Calculated properties

Task: estimate the r2SCAN + dilute-defect thermodynamics result for Al3Ta (space group I4/mmm) (0.2 at.% excess Ta, D022 structure) (remark: this method missed its lab check on diffusion in compounds; a lower path may exist).
Answer: Q$_{eff}$ for c-axis diffusion via divacancies at 300 °C, E$_f$ + E$_m$ 7.34 eV